Task: estimate the MACE-MPA-0 (machine-learned potential) result for HfGe3O8 in I4/mmm.
Answer: formation energy -1.79 eV/atom

Task: estimate the PBEsol result for ZrGe2SiO8 in No. 156.
Answer: formation energy -2.27 eV/atom

Q: What does PW91 give for Ge2Si in No. 139?
A: The formation energy is 0.44 eV/atom.

Q: What does PBE give for Y3Sc4N7 in R3m?
A: The formation energy is -1.79 eV/atom.